DFT results

DFT (r2SCAN) predicts that Si-site Pb in AuSiSr (P-6m2) (1/8 substitution) has a cell length a of 4.359 Å, a c-axis length of 4.593 Å, a mean dopant–neighbour distance over the 3 closest atoms of 2.799 Å and a change in cell volume per atom of 2.484 %.
GAM gives Zn substituting for Co (next to 11 Co and 1 Si) in Co8Si (I4/mmm) (1 in 24) a density of electronic states g(E) within roughly 0.4 eV on either side of the Fermi level of 1.097 states/eV per atom, a spin polarisation near the Fermi level of -71.71 %, a total spin moment per cell of 37.88 μ_B and a maximum local spin moment of 1.759 μ_B.
DFT-LDA predicts that a (110) slab of HfMn2Nb (P4/mmm) (film 8.7 angstroms in thickness) (remark: doubtful: it includes the strain energy of another functional's geometry) has an E_surf of 2.81 J/m2.
MACE-MPA-0 (machine-learned potential) predicts that Ge-site As in Fe3GeSn2 (P6/mmm) (1/6 substitution) (remark: not the ground state) has an energy of substitution of -0.02 eV.
r²SCAN+D3(BJ)-ATM predicts that the (11-20) surface of Ga2BP3 (P3m1) (5.4 Å film) has an EA of 5.24 eV.
hybrid DFT (HSE06) predicts that the (0001) surface of Mn3Ga4 (R-3m) (13.0 Å film) has a density of electronic states g(E) within roughly 0.2 eV on either side of the Fermi level of 0.322 states/eV per atom, a spin polarisation near the Fermi level of 4.57 % and a maximum local spin moment of 3.919 μ_B.
DFT (r2SCAN) predicts that a (10-10) slab of CoCuPt2 (R-3m) (film 7.8 angstroms in thickness) has a total magnetic moment per atom of 0.67 μB per atom.
CAM-B3LYP predicts that AlHf2Ni2Sb (Fdd2) has a calculated largest Eg near the Fermi energy of 2.838 eV and a calculated gap between the highest occupied and lowest unoccupied levels of 2.838 eV.
DFT (PBEsol) gives HfNi2Si2 (I4/mmm) a density of electronic states g(E) within roughly 0.4 eV on either side of the Fermi level of 0.553 states/eV per atom.
DFT (PBEsol) gives Ba4Ca3Sr (P4/mmm) a density of electronic states g(E) within roughly 0.4 eV on either side of the Fermi level of 1.522 states/eV per atom.
hybrid DFT (HSE06) gives P4Ru6Zr (P-6m2) a density of electronic states g(E) within roughly 0.4 eV on either side of the Fermi level of 0.268 states/eV per atom.
hybrid DFT (HSE06) predicts that Nb3Ta4W3 (Amm2) has a ΔEf of -0.04 eV atom⁻¹.
LAK predicts that CuGaO6Si2 (R3) has a calculated bandgap of 0.82 eV.
MACE-MPA-0 (machine-learned potential) gives AsNb3P2 (Fdd2) an isotropic shear modulus μ (Hill approximation) of 105.7 GPa, an isotropic Young's modulus in the Voigt–Reuss–Hill (VRH) scheme of 270.3 GPa, a Poisson's ratio νH in the Hill approximation of 0.278, a longitudinal sound velocity vl (polycrystalline) of 6.955 km/s, a polycrystalline transverse sound velocity of 3.855 km/s and a θD from elastic constants of 505.6 K.
SevenNet-0 (machine-learned potential) gives a neutral O vacancy defect (2-fold site) in K2O4U (I4/mmm) (35-atom cell, chemical potentials of the pure elements) a ΔEf of 3.71 eV.
PBEsol+D3(BJ)-ATM predicts that Ba2P (Fd-3m) has a V/N of 44.3 Å^3/atom.
hybrid DFT (HSE06) predicts that a (100) slab of B19 NbPt (film 6.9 angstroms in thickness) has a calculated bandgap of 0.00 eV. In experiments on bulk NbPt (phase not stated), the band gap is 0 eV (a metal, no gap).
DFT (r2SCAN) gives a neutral Ni vacancy defect (site 2 of 4) in MgNi8Y3 (Cm) (36-atom supercell) a density of electronic states g(E) within roughly 0.4 eV on either side of the Fermi level of 0.752 states/eV per atom.
hybrid DFT (HSE06) gives a neutral At vacancy defect in AtTl (Fm-3m) (32-atom supercell) (remark: doubtful) a calculated largest Eg near the Fermi energy of 1.931 eV.
DFT (PBEsol) predicts that Se-site Cl in AgSSeY (P21) (1/8 substitution) has a cell length a of 4.150 Å, a b-axis length of 6.532 Å, a c-axis length of 6.550 Å, a mean dopant–neighbour distance over the 5 closest atoms of 2.898 Å and a change in cell volume per atom of -0.111 %.
r²SCAN+SOC gives a (010) slab of GeSc3Te2 (C2/c) (film 12.0 angstroms in thickness) a density of electronic states g(E) within roughly 0.2 eV on either side of the Fermi level of 0.630 states/eV per atom.
DFT (r2SCAN) gives a neutral Sn vacancy defect (site 5 of 6) in Ge3SiSn3 (Cm) (42-atom cell, chemical potentials of the pure elements) a ΔEf of 1.88 eV.
vdW-DF-cx gives the (110) surface of wolframite-type ScTaO4 (P2/c) (11.0 Å film) a calculated bandgap of 3.42 eV.
DFT (PBEsol) predicts that GeO8SiZr2 (C2) has a density of 2.342 g/cm^3, a mean distance to the closest neighbouring atom of 1.727 Å, a cell length a of 8.346 Å, a b-axis length of 8.357 Å, a c-axis length of 8.359 Å and a lattice angle β of the conventional cell of 90.07 °.